First-principles data

Q: What does PBEsol on HSE06 geometries give for a Si interstitial in Si (charge +1, spin 1/2, about C3v symmetry, nucleus: Si with 6 Si at 2.41 to 2.53 Å, part of the defect and with the most spin) (remark: this charge is never the stable one; the isotropic part lacks core polarization)?
A: The ²⁹Si isotropic hf coupling (Axx + Ayy + Azz)/3 is -55.5 MHz and the ²⁹Si dipolar hyperfine coupling T (A∥ = a_iso + 2T) is -19.7 MHz.